Calculated properties

Q: What does r2SCAN meta-GGA give for tin triphosphide (space group R-3m, rhombohedral)?
A: The wavelength at the reflectance minimum is 670 nm and the R_min at the reflectivity dip is 36 %.

Task: estimate the r2SCAN meta-GGA result for Pd3PtGa (space group Pnma, orthorhombic).
Answer: g(E_F) 0.77 per eV per atom

Q: What does r2SCAN+rVV10 give for high-temperature germanium disulfide?
A: The electron effective mass is 0.90 m₀.

Task: estimate the r2SCAN meta-GGA result for GdCoGa2 (space group Cmmm, orthorhombic).
Answer: maximum local spin magnetic moment μ_spin within a sphere 7.11 Bohr magnetons

Q: What does r2SCAN+U give for BaBi2CoO2(PO4)2 (space group P2_1/c, monoclinic)?
A: The electric field gradient V_zz at Ba is -7.89 ×10²¹ V/m², the η_Q(Ba) is 0.27, the Ba NQCC (absolute value) is 45.1 MHz, the highest-frequency Ba NQR line is 22.8 MHz, the electric field gradient V_zz at Co is 9.85 ×10²¹ V/m² and the η_Q(Co) is 0.20.

Q: What does r2SCAN meta-GGA give for ScZr3Ru4 (space group Pmmm, orthorhombic)?
A: The R(450 nm) is 47 %, the R(550 nm) is 48 %, the R(633 nm) is 54 % and the R(650 nm) is 54 %.

Q: What does r2SCAN+rVV10 give for RbTcCl6 (space group R-3m, rhombohedral)?
A: The real part of the dielectric constant at a wavelength of 633 nm is 5.8 and the imaginary part of the dielectric function at 633 nm is 1.9.

Q: What does r2SCAN+U give for Li2Fe3PtO8 (space group R-3m, rhombohedral)?
A: The R(450 nm) is 18 %, the R(550 nm) is 18 %, the R(633 nm) is 18 % and the R(650 nm) is 17 %.

Task: estimate the r2SCAN meta-GGA result for Nb2NiRh3 (space group Cmmm, orthorhombic).
Answer: mean Bader charge on niobium atoms 1.32 e, mean Bader charge on nickel atoms -0.23 e and mean Bader charge on rhodium atoms -0.80 e

Q: What does r2SCAN meta-GGA give for Rb2Li2CeO4 (space group C2/m, monoclinic)?
A: The stiffness coefficient c11 is 143 GPa, the stiffness coefficient c12 is 32.9 GPa, the stiffness coefficient c13 is 26.6 GPa, the stiffness coefficient c22 is 167 GPa, the stiffness coefficient c23 is 21.8 GPa and the stiffness coefficient c33 is 97.3 GPa.

Task: estimate the r2SCAN meta-GGA result for Na3Dy3PaS8 (space group R-3m, rhombohedral).
Answer: energy offset ΔE to the next same-spin valence band 2.34 eV and energy spacing ΔE between the α- and β-spin valence-band tops 2.33 eV

Q: What does r2SCAN + spin-orbit coupling give for Fe3Co4Zn (space group P4/mmm, tetragonal)?
A: The magnetocrystalline anisotropy K is -0.47 MJ/m³, the magnetic anisotropy energy (MAE) is -0.038 meV per magnetic atom and the spin magnetization is 1.88 T.

Task: estimate the r2SCAN meta-GGA result for Zr2Se3 (space group C2/m, monoclinic).
Answer: stiffness coefficient c11 133 GPa, stiffness coefficient c12 34.9 GPa, stiffness coefficient c13 48.6 GPa, stiffness coefficient c22 133 GPa, stiffness coefficient c23 49.7 GPa and stiffness coefficient c33 108 GPa

Q: What does r2SCAN meta-GGA give for BaMg11Au (space group C2/m, monoclinic)?
A: The V/N is 24.1 Å³ per atom.

Task: estimate the r2SCAN+rVV10 result for CsIn2Br3 (space group Pmc2_1, orthorhombic).
Answer: electric field gradient V_zz at Cs -2.46 ×10²¹ V/m², η_Q(Cs) 0.74, Cs NQCC (absolute value) 0.204 MHz and highest-frequency Cs NQR line 0.041 MHz

Q: What does r2SCAN+rVV10 give for W3MoTe8 (space group P-6m2, hexagonal)?
A: The ratio of bulk modulus to shear modulus is 1.26, the longitudinal speed of sound is 3.03 km/s, the transverse acoustic velocity is 1.88 km/s, the mean acoustic wave velocity is 2.07 km/s, the Debye temperature is 209 K and the κ_ph,min is 0.43 W m-1 K-1.

Q: What does r2SCAN+rVV10 give for K2CeYS4 (space group P2/m, monoclinic)?
A: The conduction-band density-of-states effective mass is 0.71 m₀, the conduction band effective density of states N_c at 300 K is 1.5e+19 cm^-3, the spacing of the two lowest conduction bands in the spin channel of the CBM is 0.02 eV, the absolute energy difference between the majority- and minority-spin conduction band edges is 0.08 eV, the m_h* is 46 m₀ and the hole density-of-states effective mass is 15 m₀.

Q: What does r2SCAN+rVV10 give for Rb2KZnBr5 (space group I4/mcm, tetragonal)?
A: The K NQCC (absolute value) is 0.807 MHz, the highest-frequency K NQR line is 0.404 MHz, the electric field gradient V_zz at Zn is -0.68 ×10²¹ V/m², the η_Q(Zn) is 0.00, the Zn NQCC (absolute value) is 2.00 MHz and the highest-frequency Zn NQR line is 0.599 MHz.

Task: estimate the r2SCAN+rVV10 result for RbPtPaTe3 (space group Cmcm, orthorhombic).
Answer: nearest-neighbour bond length d(Pt–Te) 2.67 angstrom, nearest-neighbour bond length d(Pa–Te) 2.98 angstrom and nearest-neighbour bond length d(Rb–Te) 3.60 angstrom

Task: estimate the r2SCAN meta-GGA result for Li3CoH6 (space group C2/m, monoclinic).
Answer: electron effective mass 1.10 m₀

Task: estimate the r2SCAN+rVV10 result for K2InPuCl6 (space group P2_1/c, monoclinic).
Answer: magnetic moment per atom 0.50 Bohr magnetons per atom

Task: estimate the r2SCAN meta-GGA result for Hf2Ir5Ge (space group Pbam, orthorhombic).
Answer: ε″ (interband, 3 eV) 25 and ε″ (interband, 5 eV) 15

Task: estimate the r2SCAN meta-GGA result for Hf3Fe2Zn3 (space group P-62m).
Answer: magnetization 0.28 T and electron spin polarisation at ε_F 9 %

Q: What does r2SCAN+U give for Li3Ag3CuF8 (space group C2/m, monoclinic)?
A: The depth of the other spin channel's band edge below the valence band maximum is 0.03 eV and the opposite-spin CBM relative to the overall CBM is 0.07 eV.